DFT results

Calculations on Zn on the Al site adjacent to Ca on the Al site (Zn<sub>Al</sub>–Ca<sub>Al</sub>) in α-Al<sub>2</sub>O<sub>3</sub> (global-minimum configuration found for each charge state) with DFT-r2SCAN (remark: not checked against measurements) yield a relaxation volume (charge 0) of 18.2 Å³, a slope of the formation energy with tensile biaxial strain in the (001) plane (charge 0) of -482 meV/%, a slope of the formation energy with tensile strain under uniaxial stress along [100] (charge 0, minimum over orientations) of -248 meV/% and a slope of the formation energy with tensile strain under uniaxial stress along [100] (charge 0, maximum over orientations) of -122 meV/%.
With DFT-r2SCAN, we obtain for a substitutional Pt atom adjacent to a substitutional As atom (Pt<sub>Si</sub>–As<sub>Si</sub>) in Si (global-minimum configuration found for each charge state) a relaxation volume (charge 0) of 0.6 Å³, a slope of the formation energy with tensile biaxial strain in the (001) plane (charge 0, minimum over orientations) of -59 meV/%, a slope of the formation energy with tensile biaxial strain in the (001) plane (charge 0, maximum over orientations) of 22 meV/%, a slope of the formation energy with tensile strain under uniaxial stress along [110] (charge 0, minimum over orientations) of -52 meV/% and a slope of the formation energy with tensile strain under uniaxial stress along [110] (charge 0, maximum over orientations) of 68 meV/%.
With DFT-r2SCAN, we obtain for Ti in an interstitial position (Ti<sub>i</sub>) in cubic BAs (lowest-energy structure on the migration pathway) (remark: not checked against measurements) a relaxation volume (charge +1, Fermi level at the valence band top) of 17.7 Å³ and a relaxation volume (charge +1, Fermi level at the conduction band bottom) of 16.6 Å³.
With DFT-r2SCAN, we obtain for the V_Si–H complex in CoSi<sub>2</sub> in Fm-3m (H coordinated by 1 Si and 2 Co) (remark: rough, from a coarse k-mesh) a relaxation volume of -4.4 Å³.
With DFT-HSE06, we obtain for Pt on Zn's site in wurtzite ZnO in P63mc (in its lowest form at each charge) (remark: the spin is unsure; not checked against measurements) a relaxation volume (charge +2, Fermi level at the valence band top) of 13.1 Å³, a relaxation volume (charge +2, Fermi level at the conduction band bottom) of 18.3 Å³, a slope of the formation energy with tensile biaxial strain in the (001) plane (charge +2, Fermi level at the valence band top) of -215 meV/% and a slope of the formation energy with tensile strain under uniaxial stress along [100] (charge +2, Fermi level at the valence band top) of -61 meV/%.
With DFT-r2SCAN, we obtain for Ti on the Zr site adjacent to C on the O site (Ti<sub>Zr</sub>–C<sub>O</sub>) in monoclinic ZrO<sub>2</sub> in P2<sub>1</sub>/c (global-minimum configuration found for each charge state) (remark: not checked against measurements) a relaxation volume (charge +4, Fermi level at the valence band top) of 5.6 Å³, a relaxation volume (charge +4, Fermi level at the conduction band bottom) of 6.1 Å³, a slope of the formation energy with tensile biaxial strain in the (001) plane (charge +4, Fermi level at the valence band top) of -83 meV/% and a slope of the formation energy with tensile strain under uniaxial stress along [100] (charge +4, Fermi level at the valence band top) of 85 meV/%.
With DFT-r2SCAN, we obtain for F in an interstitial position adjacent to vanadium on the Si site in 4H-SiC (global-minimum configuration found for each charge state) (remark: not checked against measurements) a relaxation volume (charge -2, Fermi level at the valence band top) of 14.5 Å³, a relaxation volume (charge -2, Fermi level at the conduction band bottom) of 13.8 Å³, a slope of the formation energy with tensile biaxial strain in the (001) plane (charge -2, Fermi level at the valence band top) of -308 meV/%, a slope of the formation energy with tensile strain under uniaxial stress along [100] (charge -2, Fermi level at the valence band top, minimum over orientations) of -131 meV/% and a slope of the formation energy with tensile strain under uniaxial stress along [100] (charge -2, Fermi level at the valence band top, maximum over orientations) of -109 meV/%.
Calculations on Zr on the Al site adjacent to B on the Al site (Zr<sub>Al</sub>–B<sub>Al</sub>) in AlN (global-minimum configuration found for each charge state) with DD-r²SCAN (remark: not checked against measurements) yield a relaxation volume (charge 0) of -0.7 Å³, a slope of the formation energy with tensile biaxial strain in the (001) plane (charge 0) of -75 meV/%, a slope of the formation energy with tensile strain under uniaxial stress along [100] (charge 0, minimum over orientations) of -62 meV/% and a slope of the formation energy with tensile strain under uniaxial stress along [100] (charge 0, maximum over orientations) of -9 meV/%.
With DFT-r2SCAN, we obtain for H in an interstitial position (H<sub>i</sub>) in Ta in P4<sub>2</sub>/mnm (ground-state configuration, H adjacent to 4 Ta) (remark: rough, from a coarse k-mesh) a relaxation volume of 2.1 Å³.
With DFT-r2SCAN, we obtain for H in an interstitial position adjacent to S on the O site (H<sub>i</sub>–S<sub>O</sub>) in alpha-quartz SiO<sub>2</sub> in P3<sub>2</sub>21 (global-minimum configuration found for each charge state) (remark: not checked against measurements) a relaxation volume (charge -1, Fermi level at the valence band top) of 36.1 Å³, a relaxation volume (charge -1, Fermi level at the conduction band bottom) of 21.2 Å³, a slope of the formation energy with tensile biaxial strain in the (001) plane (charge -1, Fermi level at the valence band top) of -153 meV/%, a slope of the formation energy with tensile strain under uniaxial stress along [100] (charge -1, Fermi level at the valence band top, minimum over orientations) of -80 meV/% and a slope of the formation energy with tensile strain under uniaxial stress along [100] (charge -1, Fermi level at the valence band top, maximum over orientations) of -34 meV/%.
With DFT-r2SCAN, we obtain for Nb on the Hf site adjacent to F on the O site (Nb<sub>Hf</sub>–F<sub>O</sub>) in monoclinic HfO<sub>2</sub> in P2<sub>1</sub>/c (global-minimum configuration found for each charge state) (remark: not checked against measurements) a relaxation volume (charge +1, Fermi level at the valence band top) of -1.4 Å³ and a relaxation volume (charge +1, Fermi level at the conduction band bottom) of -0.5 Å³.
With DD-r²SCAN, we obtain for Cd on the Ga site adjacent to Ca on the Ga site (Cd<sub>Ga</sub>–Ca<sub>Ga</sub>) in GaN (global-minimum configuration found for each charge state) (remark: the spin is unsure; not checked against measurements) a relaxation volume (charge +1, Fermi level at the valence band top) of 20.1 Å³, a relaxation volume (charge +1, Fermi level at the conduction band bottom) of 26.2 Å³, a slope of the formation energy with tensile biaxial strain in the (001) plane (charge +1, Fermi level at the valence band top) of -469 meV/%, a slope of the formation energy with tensile strain under uniaxial stress along [100] (charge +1, Fermi level at the valence band top, minimum over orientations) of -181 meV/% and a slope of the formation energy with tensile strain under uniaxial stress along [100] (charge +1, Fermi level at the valence band top, maximum over orientations) of -117 meV/%.
With DD-r²SCAN, we obtain for Y on the Hf site adjacent to Al on the Zr site (Y<sub>Hf</sub>–Al<sub>Zr</sub>) in ordered Hf<sub>0.5</sub>Zr<sub>0.5</sub>O<sub>2</sub> in Pc (ordered alloy, lowest-energy configuration for each charge state) (remark: not checked against measurements) a relaxation volume (charge 0) of 6.3 Å³, a slope of the formation energy with tensile biaxial strain in the (001) plane (charge 0) of -78 meV/% and a slope of the formation energy with tensile strain under uniaxial stress along [100] (charge 0) of 13 meV/%.
With DFT-HSE06, we obtain for H in an interstitial position adjacent to Be on the Al site (H<sub>i</sub>–Be<sub>Al</sub>) in AlAs (global-minimum configuration found for each charge state) (remark: not checked against measurements) a relaxation volume (charge 0) of -0.8 Å³, a slope of the formation energy with tensile biaxial strain in the (001) plane (charge 0) of 4 meV/%, a slope of the formation energy with tensile strain under uniaxial stress along [110] (charge 0, minimum over orientations) of -11 meV/% and a slope of the formation energy with tensile strain under uniaxial stress along [110] (charge 0, maximum over orientations) of 15 meV/%.
Calculations on Ag on Ge's site in diamond-cubic Ge in Fd-3m (in its lowest form at each charge) with DFT-r2SCAN (remark: the spin is unsure) yield a relaxation volume (charge 0) of 6.0 Å³, a slope of the formation energy with tensile biaxial strain in the (001) plane (charge 0) of -35 meV/% and a slope of the formation energy with tensile strain under uniaxial stress along [110] (charge 0) of -17 meV/%.
Calculations on Li on the Be site adjacent to Li on the Be site (Li<sub>Be</sub>–Li<sub>Be</sub>) in wurtzite BeO in P6<sub>3</sub>mc (global-minimum configuration found for each charge state) with DFT-HSE06 (remark: not checked against measurements) yield a relaxation volume (charge -1, Fermi level at the valence band top) of 10.1 Å³, a relaxation volume (charge -1, Fermi level at the conduction band bottom) of 2.1 Å³, a slope of the formation energy with tensile biaxial strain in the (001) plane (charge -1, Fermi level at the valence band top) of -355 meV/%, a slope of the formation energy with tensile strain under uniaxial stress along [100] (charge -1, Fermi level at the valence band top, minimum over orientations) of -138 meV/% and a slope of the formation energy with tensile strain under uniaxial stress along [100] (charge -1, Fermi level at the valence band top, maximum over orientations) of -131 meV/%.
With DFT-HSE06, we obtain for Al on Sn's site next to Al on Sn's site in rutile SnO2 in P42/mnm (in its lowest form at each charge) (remark: the pair may not be bound; not checked against measurements) a relaxation volume (charge -2, Fermi level at the valence band top) of -13.9 Å³, a relaxation volume (charge -2, Fermi level at the conduction band bottom) of -31.6 Å³, a slope of the formation energy with tensile biaxial strain in the (001) plane (charge -2, Fermi level at the valence band top) of 144 meV/% and a slope of the formation energy with tensile strain under uniaxial stress along [100] (charge -2, Fermi level at the valence band top) of 30 meV/%.
With DD-r²SCAN, we obtain for Re on Ga's site in CuAu-I ordered InGaAs2 in P-4m2 (an ordered alloy, in its lowest form at each charge) (remark: not checked against measurements) a relaxation volume (charge 0) of -1.5 Å³, a slope of the formation energy with tensile biaxial strain in the (001) plane (charge 0) of 9 meV/% and a slope of the formation energy with tensile strain under uniaxial stress along [100] of the tetragonal cell (charge 0) of 5 meV/%.
Calculations on Ar in an interstitial position (Ar<sub>i</sub>) in Ni<sub>2</sub>Si in Pnma (another low site, Ar takes a site of Si and pushes that atom out, Ar next to 10 Ni and 1 Si, host Si/Ni displaced off the lattice sites, 0.21 Å from the nearest ideal Si site) with DFT-r2SCAN (remark: rough, from a coarse k-mesh) yield a relaxation volume of 28.8 Å³.
With RPBE, we obtain for a Mg-vacancy complex (V<sub>Ag</sub>–Mg<sub>Ag</sub>) in Ag (lowest-energy structure on the migration pathway) (remark: the same calculation in PBEsol missed its lab check) a relaxation volume of -4.7 Å³.
With DFT-HSE06, we obtain for C on the N site adjacent to Al on the Si site (C<sub>N</sub>–Al<sub>Si</sub>) in β-Si<sub>3</sub>N<sub>4</sub> (global-minimum configuration found for each charge state) (remark: not checked against measurements) a relaxation volume (charge +1, Fermi level at the valence band top) of 5.8 Å³ and a relaxation volume (charge +1, Fermi level at the conduction band bottom) of 8.0 Å³.
Calculations on the La vacancy adjacent to Hf on the Al site (V<sub>La</sub>–Hf<sub>Al</sub>) in rhombohedral perovskite LaAlO<sub>3</sub> (global-minimum configuration found for each charge state) with DFT-HSE06 (remark: rough, as the host's stress is far from linear; not checked against measurements) yield a relaxation volume (charge -2, Fermi level at the valence band top) of 13.9 Å³, a relaxation volume (charge -2, Fermi level at the conduction band bottom) of 16.8 Å³, a slope of the formation energy with tensile biaxial strain in the (001) plane (charge -2, Fermi level at the valence band top) of -224 meV/%, a slope of the formation energy with tensile strain under uniaxial stress along [100] (charge -2, Fermi level at the valence band top, minimum over orientations) of -88 meV/% and a slope of the formation energy with tensile strain under uniaxial stress along [100] (charge -2, Fermi level at the valence band top, maximum over orientations) of -19 meV/%.
With DFT-HSE06, we obtain for interstitial Au in BN in F-43m (in the lowest form on its migration path) (remark: not checked against measurements) a relaxation volume (charge +1, Fermi level at the valence band top) of 23.9 Å³ and a relaxation volume (charge +1, Fermi level at the conduction band bottom) of 24.4 Å³.
Calculations on interstitial N next to a vacancy of Hf in HfAl in Cmcm with DFT-r2SCAN (remark: only metastable, as the same atoms are lower as a pair) yield a relaxation volume (192-site supercell) of -2.1 Å³, a distance from the defect atom to the nearest Al atom of 1.99 Å and a distance from the N defect atom to the center of the vacant site of 2.36 Å.
With DFT-HSE06, we obtain for Ti on the Mg site adjacent to N on the O site (Ti<sub>Mg</sub>–N<sub>O</sub>) in MgO (global-minimum configuration found for each charge state) (remark: not checked against measurements) a relaxation volume (charge -1, Fermi level at the valence band top) of 8.1 Å³ and a relaxation volume (charge -1, Fermi level at the conduction band bottom) of -2.2 Å³.
With DFT-HSE06, we obtain for Si on the Hf site adjacent to N on the O site (Si<sub>Hf</sub>–N<sub>O</sub>) in HfSiO<sub>4</sub> in I4<sub>1</sub>/amd (global-minimum configuration found for each charge state) (remark: not checked against measurements) a relaxation volume (charge +1, Fermi level at the valence band top) of -8.8 Å³, a relaxation volume (charge +1, Fermi level at the conduction band bottom) of -4.8 Å³, a slope of the formation energy with tensile biaxial strain in the (001) plane (charge +1, Fermi level at the valence band top) of 309 meV/%, a slope of the formation energy with tensile strain under uniaxial stress along [100] (charge +1, Fermi level at the valence band top, minimum over orientations) of 132 meV/% and a slope of the formation energy with tensile strain under uniaxial stress along [100] (charge +1, Fermi level at the valence band top, maximum over orientations) of 162 meV/%.
Calculations on Y on the Ca site adjacent to Na on the Ca site (Y<sub>Ca</sub>–Na<sub>Ca</sub>) in cubic CaF<sub>2</sub> (global-minimum configuration found for each charge state) with DFT-HSE06 (remark: not checked against measurements) yield a relaxation volume (charge 0) of 0.7 Å³, a slope of the formation energy with tensile biaxial strain in the (001) plane (charge 0, minimum over orientations) of -8 meV/%, a slope of the formation energy with tensile biaxial strain in the (001) plane (charge 0, maximum over orientations) of -4 meV/%, a slope of the formation energy with tensile strain under uniaxial stress along [110] (charge 0, minimum over orientations) of -5 meV/% and a slope of the formation energy with tensile strain under uniaxial stress along [110] (charge 0, maximum over orientations) of 1 meV/%.
Calculations on O on P's site next to Si on In's site in zinc-blende InP in F-43m (in its lowest form at each charge) with DD-r²SCAN yield a relaxation volume (charge 0) of -33.4 Å³, a slope of the formation energy with tensile biaxial strain in the (001) plane (charge 0, minimum over orientations) of 62 meV/%, a slope of the formation energy with tensile biaxial strain in the (001) plane (charge 0, maximum over orientations) of 281 meV/%, a slope of the formation energy with tensile strain under uniaxial stress along [110] (charge 0, minimum over orientations) of -3 meV/% and a slope of the formation energy with tensile strain under uniaxial stress along [110] (charge 0, maximum over orientations) of 161 meV/%.
Calculations on N on the O site adjacent to Hf on the In site (N<sub>O</sub>–Hf<sub>In</sub>) in bixbyite In<sub>2</sub>O<sub>3</sub> in Ia-3 (global-minimum configuration found for each charge state) with DD-r²SCAN (remark: the pair may not be bound; not checked against measurements) yield a relaxation volume (charge +2, Fermi level at the valence band top) of 3.7 Å³, a relaxation volume (charge +2, Fermi level at the conduction band bottom) of 15.1 Å³, a slope of the formation energy with tensile biaxial strain in the (001) plane (charge +2, Fermi level at the valence band top, minimum over orientations) of -107 meV/%, a slope of the formation energy with tensile biaxial strain in the (001) plane (charge +2, Fermi level at the valence band top, maximum over orientations) of 44 meV/%, a slope of the formation energy with tensile strain under uniaxial stress along [110] (charge +2, Fermi level at the valence band top, minimum over orientations) of -47 meV/% and a slope of the formation energy with tensile strain under uniaxial stress along [110] (charge +2, Fermi level at the valence band top, maximum over orientations) of 42 meV/%.
With DFT-r2SCAN, we obtain for Zn in an interstitial position (Zn<sub>i</sub>) in rutile GeO<sub>2</sub> (lowest-energy structure on the migration pathway) (remark: not checked against measurements) a relaxation volume (charge +2, Fermi level at the valence band top) of 16.9 Å³ and a relaxation volume (charge +2, Fermi level at the conduction band bottom) of 33.4 Å³.
Calculations on Li in an interstitial position adjacent to Ga on the As site (Li<sub>i</sub>–Ga<sub>As</sub>) in GaAs (global-minimum configuration found for each charge state) with DFT-HSE06 yield a relaxation volume (charge -1, Fermi level at the valence band top) of 11.5 Å³, a relaxation volume (charge -1, Fermi level at the conduction band bottom) of -7.2 Å³, a slope of the formation energy with tensile biaxial strain in the (001) plane (charge -1, Fermi level at the valence band top) of -60 meV/%, a slope of the formation energy with tensile strain under uniaxial stress along [110] (charge -1, Fermi level at the valence band top, minimum over orientations) of -35 meV/% and a slope of the formation energy with tensile strain under uniaxial stress along [110] (charge -1, Fermi level at the valence band top, maximum over orientations) of -24 meV/%.
With DFT-HSE06, we obtain for Ge on the Ga site adjacent to Ca on the Ga site (Ge<sub>Ga</sub>–Ca<sub>Ga</sub>) in beta-Ga<sub>2</sub>O<sub>3</sub> in C2/m (global-minimum configuration found for each charge state) (remark: not checked against measurements) a relaxation volume (charge 0) of 11.4 Å³, a slope of the formation energy with tensile biaxial strain in the (001) plane (charge 0) of -212 meV/% and a slope of the formation energy with tensile strain under uniaxial stress along [100] (charge 0) of -50 meV/%.